DFT results

adsorbed SiCl2CH3 on Ru(0001) by optB88-vdW//rev-vdW-DF2 (remark: the same calculation in rev-vdW-DF2 missed its lab check) -> formation energy relative to CH4(g), SiH4(g), HCl(g) and H2(g) -3.50 eV
CH2NH2 adsorbed on Si-terminated tetragonal WSi2(112) by optB88-vdW//rev-vdW-DF2 (remark: the same calculation in rev-vdW-DF2 missed its lab check) -> formation energy E_f with respect to gaseous CH4, NH3 and H2 0.29 eV
CHC adsorbed on Si-terminated PtSi(011) (axes b < a < c) by RPBE//rev-vdW-DF2 (remark: the same calculation in rev-vdW-DF2 missed its lab check) -> formation energy referenced to gas-phase CH4 and H2 3.81 eV
an O vacancy holding one H in amorphous InGaZnO4 (cooled at 270 K/ps), mean over 3 sites with 2 In + 1 Ga + 1 Zn around the site, Fermi level at the conduction band minimum, against ½O2 and ½H2 by HSE06 (remark: a learned potential made the glass; not checked against measurements; some of its traps are shallow in r2SCAN, and may ionise in a larger cell) -> energy required to form the defect in charge state -1 4.64 eV
nitrogen incorporated in place of oxygen in an amorphous In-Ga-O network (In-to-Ga ratio of 2 to 1), O site, pre-defect bonds 1.87/1.89 Å to Ga and 2.41/2.47 Å to In, E_F = E_C, vs. ½N2 and ½O2 by DD-PBE0 (remark: a learned potential made the glass; not checked against measurements, and a related check on crystals missed; one site in one model) -> energy required to form the defect in charge state +1 6.13 eV, energy required to form the defect in charge state -1 2.84 eV
SiH3SiH2SiH2 on Si-precovered (16.1 nm⁻²), Si-terminated CoSi2(111), slab area 1.12 × 10⁻¹⁴ cm² per cell by RPBE//rev-vdW-DF2 (remark: the same calculation in rev-vdW-DF2 missed its lab check on clean surfaces) -> formation energy referenced to gas-phase SiH4 and H2 -0.01 eV
O-site N dopant in amorphous InGaZnO (In/Ga/Zn = 3/2/1), O site with Ga–O = 1.97 Å and In–O = 2.12, 2.19, 2.22 Å before defect formation, E_F = E_CBM, chemical potentials from ½N2 and ½O2 by HISS (remark: a learned potential made the glass; not checked against measurements, and a related check on crystals missed; one site in one model) -> energy required to form the defect in charge state +1 6.39 eV, energy required to form the defect in charge state -1 3.90 eV
interstitial N2 molecule in a-InZnO with In:Zn = 1:2, at a site beside a void where it rests at charge 0 as an N2 molecule, with N bonded to In at 2.40 Å, and N bonded to Zn at 2.35 Å, Fermi level at the conduction band minimum, against N2 gas by HSE06 (relaxed in HSE06) (remark: a learned potential made the glass; not checked against measurements; without dispersion; one site in one model) -> energy required to form the defect in charge state 0 1.65 eV
self-trapped holes (a peroxide at charge +2) in amorphous In-Ga oxide (In:Ga = 1:5), on atoms within a few Å of an O site at the top of the valence band, originally bonded to Ga at 1.77 Å, Ga at 1.81 Å, Fermi level at the conduction band minimum, against the perfect film by HSE06 (remark: a learned potential made the glass; not checked against measurements, and a related check on crystals missed; one site in one model) -> energy required to form the defect in charge state +2 3.95 eV
Mo(HF)(NH)F3 adsorbed on the Mo/N-terminated (001) surface of β-Mo2N by rev-vdW-DF2 (remark: this method missed its lab check) -> formation energy relative to Mo(s), HF(g), NH3(g) and H2(g) -5.09 eV
OH adsorbed on Mo(110) with a precoverage of 1.7 (CH3)3CN nm⁻², slab area 1.75 × 10⁻¹⁴ cm² per cell by r2SCAN+rVV10//rev-vdW-DF2 (remark: the same calculation in rev-vdW-DF2 missed its lab check on clean surfaces) -> formation energy referenced to gas-phase H2O and H2 -1.55 eV
Ni(CH3NC(CH3)NCH2)(Me-amd) adsorbed on Ni-terminated δ-Ni2Si(100) (axes b < a < c), Me-amd: N,N'-dimethylacetamidinate by rev-vdW-DF2 (remark: this method missed its lab check) -> formation energy relative to Ni(s), CH4(g), NH3(g) and H2(g) 6.51 eV
adsorbed CH3CH2CH2 on Rh(211) by r2SCAN+rVV10//rev-vdW-DF2 (remark: the same calculation in rev-vdW-DF2 missed its lab check; the slab's lower magnetic state isn't used) -> formation energy referenced to gas-phase CH4 and H2 1.13 eV
CH2N adsorbed on Cu(111) by optB88-vdW//rev-vdW-DF2 (remark: the same calculation in rev-vdW-DF2 missed its lab check) -> formation energy E_f with respect to gaseous CH4, NH3 and H2 2.00 eV
O_i defect in amorphous In-Ga-Zn oxide, cation ratio In:Ga:Zn = 2:1:3, at a site where it rests at charge 0 as a peroxide ion, with O bonded to Zn at 2.01 Å, Zn at 2.01 Å, Zn at 2.05 Å, and O bonded to Zn at 1.92 Å, In at 2.20 Å, Fermi level at the conduction band minimum, against ½O2 by DD-PBE0 (remark: a learned potential made the glass; not checked against measurements, and a related check on crystals missed; a single hole may be bound too weakly; one site in one model) -> energy required to form the defect in charge state -1 -0.04 eV
Ni(PF3)2 adsorbed on Al/Ni-terminated NiAl(110) by RPBE//rev-vdW-DF2 (remark: the same calculation in rev-vdW-DF2 missed its lab check) -> formation energy relative to Ni(s), HF(g), PH3(g) and H2(g) -2.91 eV
Al(CH3CH(CH2)CH3)Cp adsorbed on Al-terminated Al3Ti(110) by RPBE//rev-vdW-DF2 (remark: the same calculation in rev-vdW-DF2 missed its lab check; some starts fell apart, so it may be short-lived) -> E_form (ref. Al(s), CH4(g), H2(g)) 9.52 eV
Al(N(CH3)2)3Cl adsorbed on the Al/Rh-terminated RhAl(110) surface by rev-vdW-DF2 (remark: this method missed its lab check) -> E_form (ref. Al(s), CH4(g), NH3(g), HCl(g), H2(g)) 1.22 eV
Al(N(CH3)2)(CH3) adsorbed on W(110) by r2SCAN+rVV10//rev-vdW-DF2 (remark: the same calculation in rev-vdW-DF2 missed its lab check) -> formation energy relative to Al(s), CH4(g), NH3(g) and H2(g) -0.04 eV
SiN(CH3)2 adsorbed on Co/Si-terminated CoSi(100) by RPBE//rev-vdW-DF2 (remark: the same calculation in rev-vdW-DF2 missed its lab check) -> formation energy relative to CH4(g), NH3(g), SiH4(g) and H2(g) 2.09 eV
N on O's site in amorphous In-Zn oxide (In:Zn = 2:1), at an O site originally bonded to Zn at 1.96 Å, Zn at 2.04 Å, In at 2.13 Å, In at 2.20 Å, Fermi level at the conduction band minimum, against ½N2 and ½O2 by HSE06 (remark: a learned potential made the glass; not checked against measurements, and a related check on crystals missed; a single hole may be bound too weakly; one site in one model) -> energy required to form the defect in charge state 0 4.98 eV
O-site Cl dopant in amorphous InGaZnO (In/Ga/Zn = 4/2/3), O site with Zn–O = 2.08 Å and In–O = 2.11, 2.18, 2.21 Å before defect formation, E_F = E_CBM, chemical potentials from ½Cl2 and ½O2 by HISS (remark: a learned potential made the glass; not checked against measurements; one site in one model) -> energy required to form the defect in charge state +1 2.75 eV, energy required to form the defect in charge state -1 4.01 eV
ring-C6 adsorbed on Si-terminated NiSi2(111), ring-C6: a ring of bare carbon atoms by RPBE//rev-vdW-DF2 (remark: the same calculation in rev-vdW-DF2 missed its lab check; the surface itself rearranges) -> formation energy referenced to gas-phase CH4 and H2 15.37 eV
CH3CHCH on Ru/Si-terminated RuSi(110) (CsCl prototype) by optB88-vdW//rev-vdW-DF2 (remark: the same calculation in rev-vdW-DF2 missed its lab check) -> formation energy referenced to gas-phase CH4 and H2 2.41 eV